With DFT (r2SCAN), we obtain for AgZrO(AsO4) in C2/c a pressure coefficient of the band gap dE_g/dP of -38.9 meV/GPa, a calculated bandgap volume deformation potential αV of 2.57 eV, a calculated hydrostatic deformation potential of the lowest direct gap (dE/d ln V) of 2.57 eV and a bulk modulus (K) of 66.0 GPa.

With DFT (r2SCAN), we obtain for Sm2Si2O7 in P2_1/c (remark: 4f levels left out) a pressure coefficient of the band gap dE_g/dP of 19.9 meV/GPa, a calculated bandgap volume deformation potential αV of -2.22 eV, a calculated hydrostatic deformation potential of the lowest direct gap (dE/d ln V) of -2.22 eV and a bulk modulus (K) of 111 GPa.

With r²SCAN+rVV10, we obtain for Bi2AlSe2BrCl4 in P-1 a pressure coefficient of the band gap dE_g/dP of 27.2 meV/GPa, a calculated bandgap volume deformation potential αV of -0.63 eV, a calculated hydrostatic deformation potential of the lowest direct gap (dE/d ln V) of -0.74 eV and a bulk modulus (K) of 23.0 GPa.

With DFT (r2SCAN), we obtain for LaYO2Se in P2_1/m a pressure coefficient of the band gap dE_g/dP of 4.0 meV/GPa, a calculated bandgap volume deformation potential αV of -0.33 eV, a calculated hydrostatic deformation potential of the lowest direct gap (dE/d ln V) of -0.39 eV and a bulk modulus (K) of 81.4 GPa.